Calculated properties

formula; symmetry; case; functional; magnetization M [μB/atom]
AsFe3Pt3Sb2; P-6; using the Fe3Ni3Sb2As cell parameters; GGA-PBEsol; 0.7
CrF5Li2O; Cm; using the Li2MoOF5 cell parameters; GGA-PBEsol; 0.1